DFT results

Within PBEsol on r2SCAN+rVV10 geometries, an MFM capacitor at 0 V (ferroelectric: Pca21 Hf0.5Zr0.5O2 (001), both electrodes: Si-terminated CoSi2 (001)) (8 cation planes thick, ordered alloy, fluorite-type CoSi2 strained to fit the film, abrupt single-domain model, polarization counted from cubic fluorite, with 1/2 N added for each outermost cation at its top interface, at the top electrode) (remark: the same calculation in r2SCAN+rVV10 missed its lab check; the electrode is strained by up to 5.1%; includes any change in the interface's bonding) is found to have an n-type Schottky barrier for P away from the electrode relative to P toward it of 0.20 eV.
Sc-doped rutile TiO2 with 2 Sc replacing Ti and 1 O vacancy per 8 formula units (lowest-energy configuration found, (110) film epitaxially strained to SnO2, space group Cm, axes of the ideal rutile cell with a ≤ b) was studied in LDA (remark: not checked against measurements; for one orientation of the dopants; the film keeps a shear from its dopants' order), where its lattice constant a equals 4.560 Å, its b-axis lattice constant equals 4.619 Å and its c equals 3.194 Å.
Within LAK on r2SCAN geometries, P-doped GaAs (F-43m, 6.9×10²⁰ cm⁻³, 3.12% of As sites substituted) (regularly spaced neutral dopants, constrained to the pristine r2SCAN cell, no SO coupling) (remark: not checked against measurements) is found to have a calculated E_C − E_V of the undoped host of 1.414 eV and a calculated gap between occupied and unoccupied bands of the doped supercell at the sampled k-points of 1.424 eV.
the cubic RhSi (100) surface in P2_13 (B20 structure, 18.7 Å slab, relaxed in the 1×1 cell, cut between atomic planes 1.43 Å apart, with Rh and Si outermost on both sides) was studied in r2SCAN, where its work function φ equals 4.5 eV.
Within r2SCAN, an In atom (bonded to 6 O; 3.89 Å from the defect) at an O vacancy with one H 2.5 Å away (charge -1; as H on metal; the missing O was bonded to 3 In; the metals nearest to the vacant site are In at 1.6 Å, In at 1.9 Å, In at 2.2 Å, Ga at 3.2 Å and In at 3.5 Å) in amorphous InGaO_x (In/Ga = 1/1) (remark: such values missed their lab check, which had only other elements; a learned potential made the glass; metals trap two of the electrons, and in HSE06 such forms are almost never as stable as charge +1) is found to have a C_Q(¹¹⁵In) of -172 MHz and an EFG asymmetry parameter η of 0.79.
An In atom (bonded to 5 O at 2.08 to 2.15 Å) in amorphous InGaO_x (In/Ga = 2/1) (defect-free, melt-quenched sample 8) was studied in LAK on r2SCAN geometries (remark: such values missed their lab check, which had only other elements; a learned potential made the glass), where its C_Q(¹¹⁵In) equals 221 MHz.
The band of the O-C stretch of CH3 bonded to O (one mode per cell) at the reacting site before the step OMe* → O* + CH3* (earlier: OMe is adsorbed alone) on bare Rh(111) (1.0 nm² cell) was studied in r2SCAN+rVV10 (remark: such values missed their lab check in r2SCAN+rVV10), where its ω_harm equals 1010 cm⁻¹ and its harmonic frequency with H replaced by D equals 994 cm⁻¹.
Within rev-vdW-DF2, an ordered monolayer of the aminosilane C8H21NSi (O-H* + R-SiMe2(NMe2) → O-SiMe2R* + HNMe2, R = butyl) on 4H-SiC(0001), with one OH on each top Si atom (coverage 3.05 molecules nm⁻², 1 per surface cell) (remark: this kind of calculation missed its lab check; on the hexagonally stacked one of this polytype's two terraces; such changes were mostly too negative; the uncoated slab has two close forms, which differ in work function; the reference surface relaxed to a lower form) is found to have a change in work function after coating, taken as the vacuum-level step with band bending neglected of -0.26 eV.